DFT-LDA gives CsRbCa2Bi2 (space group P4mm) a G_VRH of 9.33 GPa, a VRH Young's modulus of 24.15 GPa, a stiffness matrix element C11 of 38.37 GPa, a stiffness matrix element C12 of 6.35 GPa, a stiffness matrix element C13 of 13.97 GPa and a stiffness matrix element C33 of 30.88 GPa.

SevenNet-0 (machine-learned potential) gives YNb₂O₆ (space group C2/m, #12) a G_VRH of 27.99 GPa, a VRH Young's modulus of 77.01 GPa, a Poisson's ratio (Hill) of 0.376, a v_L (polycrystal) of 5.366 km/s, an aggregate shear-wave velocity V_S of 2.394 km/s and a Debye temperature derived from elastic moduli of 333.6 K.

PET-OMat-S (machine-learned potential) predicts that Cd4ZnSe5 (space group I-4) has a G_VRH of 17.68 GPa, a VRH Young's modulus of 47.05 GPa, a stiffness matrix element C11 of 65.33 GPa, a stiffness matrix element C12 of 34.10 GPa, a stiffness matrix element C13 of 39.12 GPa and a stiffness matrix element C33 of 60.65 GPa.

rVV10 predicts that PtTeCl2 (space group P-1) has a G_VRH of 15.27 GPa, a VRH Young's modulus of 39.11 GPa and a Poisson's ratio (Hill) of 0.281.